Computed values

r²SCAN run on crystalline MoTiN2 on amorphous HfO2 with 4.5 O/nm² between them (remark: a learned potential made the glass; this method failed its lab check) finished: effective work function = 5.324 eV
HSE06 with spin–orbit coupling run on junction between Al0.6875Ga0.3125N and AlN, strained to Al0.5Ga0.5N (0001) finished: barrier height for electrons going from Al0.6875Ga0.3125N to AlN = 0.550 eV, calculated bandgap of Al0.6875Ga0.3125N = 4.690 eV, calculated bandgap of AlN = 5.356 eV
r2SCAN with HSE06 band edges run on a-ZrO2–Lu3Ti interface (remark: a learned potential made the glass; doubtful) finished: ΦBp = 4.315 eV
r²SCAN run on Ta5As4 on diamond(110) finished: interfacial energy per unit area (γ_int) = 4.26 J/m²
a dielectric-dependent hybrid with spin–orbit coupling run on β-Al1.25In0.5Ga0.25O3/β-Al0.75In0.25GaO3 on β-Al0.75In0.25GaO3(001) finished: barrier height for electrons going from β-Al1.25In0.5Ga0.25O3 to β-Al0.75In0.25GaO3 = -0.033 eV, calculated bandgap of β-Al1.25In0.5Ga0.25O3 = 5.600 eV, calculated bandgap of β-Al0.75In0.25GaO3 = 5.496 eV
r2SCAN+rVV10 run on Ag2BaGeS4(001)/NdPdBi(100) stack finished: work of separation per unit area = 1.21 J/m², minimum atom–atom distance between film and substrate = 2.66 Å, dipole potential step across the interface = 0.43 eV
HSE06 with spin–orbit coupling run on junction between InAs0.8125P0.1875 and In0.875Ga0.125As, strained to GaSb (001) finished: barrier height for electrons going from InAs0.8125P0.1875 to In0.875Ga0.125As = -0.094 eV, barrier height for holes going from InAs0.8125P0.1875 to In0.875Ga0.125As = -0.081 eV, calculated bandgap of InAs0.8125P0.1875 = 0.393 eV, calculated bandgap of In0.875Ga0.125As = 0.218 eV
r2SCAN+rVV10 run on tetragonal ZrO2(001)/WSi2(001) stack (remark: this method missed its lab check) finished: film material's bulk static relative permittivity normal to the interface = 18.1, high-frequency relative permittivity ε∞ of the film's bulk crystal along the interface normal = 4.73
r2SCAN with hybrid band edges run on a-Hf0.9Si0.1O2/4H-SiC stack (remark: a learned potential made the glass) finished: valence-band offset ΔEv (barrier for holes) = 2.24 eV
r2SCAN+rVV10 with HSE06 band edges run on P63/mmc MoTe2(0001) on I41/a HfGeO4(112) finished: barrier height for holes going from MoTe2 to HfGeO4 = 2.98 eV, barrier height for electrons going from HfGeO4 to MoTe2 = -2.06 eV
r2SCAN+rVV10 with HSE06 band edges run on GaAs(111)B/TeO2(100) finished: barrier height for holes going from GaAs to TeO2 = 2.51 eV, barrier height for electrons going from TeO2 to GaAs = -0.31 eV
r2SCAN+rVV10 run on Pm-3n Mo3Ge(100) on P21/c LaVO4(001) (remark: this method failed a lab check: work of separation) finished: work of separation per unit area = 1.51 J/m²